Computed values

Li$_4$Y$_3$Al$_3$Si$_4$ [Immm]
functional: DFT-PBE
mass per unit volume: 3.22 g/cm³
energy relative to competing phases: 48 meV atom⁻¹
E$_{coh}$ per atom: 3.85 eV atom⁻¹
total DOS at the Fermi energy: 0.37 per eV per atom

Co$_2$O$_2$(SO$_4$)·3H$_2$O [P1], no spin
functional: r2SCAN+rVV10
mass per unit volume: 3.02 g/cm³
E$_{coh}$ per atom: 4.14 eV atom⁻¹

NaGa$_4$ [I4/mmm]
functional: DFT-HSE06
mass per unit volume: 4.98 g/cm³

NdC4SeI [P-3m1]
functional: r2SCAN+rVV10
mass per unit volume: 4.37 g/cm³
energy relative to competing phases: 38 meV atom⁻¹
total DOS at the Fermi energy: 0.00 per eV per atom